Computed values

With GFN1-xTB (tight binding), we obtain for Ge3Si2C in Cm (at 3 GPa) a volume of 18 Å³/atom. With DFT (PBEsol), we obtain for HgIn4As4Te in R3m, #160 a volume of 29 Å³/atom. With MACE-MPA-0 (machine-learned potential), we obtain for Y6In3O2 in I4/mmm (+1.6% biaxial strain in the (001) plane) a volume of 25 Å³/atom. Calculations on Ba2Zn2PSbO in Cm, #8 with HSE06 hybrid DFT yield a volume of 24 Å³/atom. With DFT (PBEsol), we obtain for CoPt4Ni2Cu in P4mm a volume of 13 Å³/atom. Calculations on LiFeO3 in R-3, #148 with r2SCAN meta-GGA yield a volume of 9 Å³/atom. With r2SCAN meta-GGA, we obtain for FeSbTe in P2_1/c, #14 a volume of 20 Å³/atom. Calculations on Be2Hf in P6/mmm, #191 (ε_[11-20] = +0.75%, uniaxial) with PET-MAD-S 1.6 (machine-learned potential) yield a volume of 13 Å³/atom.